At the LAK level, WSi2 (space group P6/mmm) (remark: doubtful: it includes the strain energy of another functional's geometry) shows a relative energy E_rel vs. the MoSi2-type polymorph of 739.5 meV atom⁻¹.